First-principles data

When an O atom (neighbours Ga at 1.84 Å (which has 4 O), Ga at 1.96 Å (5 O), In at 2.11 Å (5 O); 2.43 Å from the defect) at an O vacancy (charge +2; the missing O was bonded to 1 In, 1 Ga and 1 Zn; nearest metals In at 2.5 Å, Zn at 2.7 Å, Ga at 2.8 Å, Zn at 3.0 Å and In at 3.1 Å) in low-density a-InGaZnO₄ (ρ = 5.24 g/cm³) is calculated with HSE06 on r²SCAN geometries (remark: such values missed their lab check; a learned potential made the glass), the ¹⁷O quadrupole coupling constant (C_Q) is 3.14 MHz and the quadrupole asymmetry parameter η is 0.25.

We ran DFT (r2SCAN) on an O atom (bonded to 3 In at 2.07 to 2.11 Å) in amorphous indium gallium zinc oxide with an atomic ratio of In:Ga:Zn = 2:1:1 (melt-quench model no. 3, without defects) (remark: such values missed their lab check; a learned potential made the glass) and found that its ¹⁷O quadrupole coupling constant (C_Q) is 3.80 MHz and its quadrupole asymmetry parameter η is 0.69.

We ran HSE06 on r²SCAN geometries on an O atom (neighbours Zn at 1.92 Å (which has 4 O), Zn at 1.94 Å (4 O), In at 2.01 Å (4 O); 3.12 Å from the defect) at an O vacancy (charge +2; the missing O was bonded to 3 In; nearest metals In at 2.5 Å, In at 2.5 Å, In at 2.5 Å, In at 3.3 Å and Zn at 3.4 Å) in amorphous indium gallium zinc oxide with an atomic ratio of In:Ga:Zn = 2:1:2 (remark: such values missed their lab check; a learned potential made the glass; includes a lasting rearrangement of the glass) and found that its ¹⁷O quadrupole coupling constant (C_Q) is 6.35 MHz and its quadrupole asymmetry parameter η is 0.62.

When an O atom (bonded to 2 In and 1 Zn; 2.91 Å from the defect) at an O vacancy (charge 0; the missing O was bonded to 2 In and 2 Zn; nearest metals Zn at 2.1 Å, In at 2.3 Å, Zn at 2.3 Å, In at 2.5 Å and Zn at 2.9 Å) in amorphous indium gallium zinc oxide with an atomic ratio of In:Ga:Zn = 5:1:6 is calculated with DFT (r2SCAN) (remark: such values missed their lab check; a learned potential made the glass; it may ionize in a larger cell), the ¹⁷O quadrupole coupling constant (C_Q) is 3.55 MHz and the quadrupole asymmetry parameter η is 0.65.

We ran HSE06 on r²SCAN geometries on an O atom (bonded to 2 In, 1 Ga and 1 Zn; 2.33 Å from the defect) at an O vacancy (charge +2; the missing O was bonded to 2 In, 1 Ga and 1 Zn; nearest metals Zn at 2.0 Å, In at 2.2 Å, Ga at 2.3 Å, In at 2.6 Å and Zn at 3.1 Å) in amorphous indium gallium zinc oxide with an atomic ratio of In:Ga:Zn = 4:2:3 (remark: such values missed their lab check; a learned potential made the glass) and found that its ¹⁷O quadrupole coupling constant (C_Q) is -3.04 MHz.

We ran r²SCAN with semicore states on an O atom (bonded to 4 Ga at 1.93 to 2.17 Å) in non-crystalline Ga₂O₃ (melt-quench model no. 3, without defects) (remark: such values missed their lab check; a learned potential made the glass) and found that its ¹⁷O quadrupole coupling constant (C_Q) is 3.41 MHz.

We ran HSE06 on r²SCAN geometries on an O atom (bonded to 2 In, 1 Ga and 1 Zn at 1.88 to 2.35 Å) in amorphous indium gallium zinc oxide with an atomic ratio of In:Ga:Zn = 2:2:1 (melt-quench model no. 2, without defects) (remark: such values missed their lab check; a learned potential made the glass) and found that its ¹⁷O quadrupole coupling constant (C_Q) is 3.00 MHz.

When an O atom (bonded to 2 In and 1 Ga at 1.91 to 2.15 Å) in amorphous In-Ga-O with In:Ga = 3:1 (melt-quench model no. 1, without defects) is calculated with r²SCAN with semicore states (remark: such values missed their lab check; a learned potential made the glass), the ¹⁷O quadrupole coupling constant (C_Q) is -4.25 MHz.